Calculated properties

We ran LAK on r2SCAN geometries on a Zn atom (bonded to 4 O; 3.97 Å from the defect) at an O vacancy holding two H (charge 0; as two H on metals; the missing O was bonded to 3 In and 1 Zn; nearest metals In at 2.0 Å, In at 2.5 Å, Zn at 2.5 Å, In at 2.7 Å and In at 2.8 Å) in a-InGaZnO (In:Ga:Zn = 5:1:3) (remark: such values missed their lab check; a learned potential made the glass; includes a lasting rearrangement of the glass) and found that its ⁶⁷Zn C_Q is 19.0 MHz.